Simulation summary

2H-WS2, C_{S}–V_{S}, 2H polytype, at the measured lattice, charge 0 | r2SCAN (remark: such values missed their lab check, which had only other elements) | mean initial-state W 4f binding energy shift of 3 atoms at 1.9 Å from the defect centre, relative to the pristine crystal: -0.11 eV | mean initial-state S 2p binding energy shift of 6 atoms at 3.3 Å from the defect centre, relative to the pristine crystal: 0.00 eV | mean initial-state S 2p binding energy shift of 6 atoms at 3.7 Å from the defect centre, relative to the pristine crystal: 0.08 eV